Computed values

Cu2NiSiO4 [#10]
functional: HSE
smallest first-neighbour distance of copper: 1.854 Å
longest Cu–neighbour distance in the first coordination sphere: 1.859 Å

MgCuO2 [#67], uniaxial strain ∥ [010]: +3%
functional: r²SCAN
remark: doubtful: two programs disagree under PBEsol
smallest first-neighbour distance of copper: 1.948 Å